crystal; symmetry; method; magnetization M [μ_B/atom]
KGeSiH; P63mc; DFT-r2SCAN; 0.00
antifluorite dirhodium phosphide; -; DFT-PBEsol; 0.00
AgAsIn₂Se₂; R3m; r2SCAN+rVV10; 0.00
zinc indium selenide; Amm2; DFT-r2SCAN; 0.00
bismuth tellurochloride; P2₁/m; r2SCAN+rVV10; 0.00
BeIrSi₂Th; I4mm; r2SCAN+rVV10; 0.00
HLi₂NaPd₄; I4mm; DFT-r2SCAN; 0.00
Ca₂InPd; Fm3̄m; DFT-PBE; 0.00
ordered K₀.₅Na₀.₅AgCl₂; Cmmm; DFT-r2SCAN; 0.00
diniobium nitride; Pnnm; DFT-r2SCAN; 0.00
Ba₅Ge₂Tl; I4/mcm; DFT-r2SCAN; 0.10
AuKO₈S₂; C2/c; r2SCAN+rVV10; 0.00
BaOsP₂Ta; I4̄m2; DFT-r2SCAN; 0.00
AuBiPbPt; P3m1; DFT-r2SCAN; 0.00
ice XI (water); -; DFT-r2SCAN; 0.00
MoZn₉; R3̄m; DFT-r2SCAN; 0.00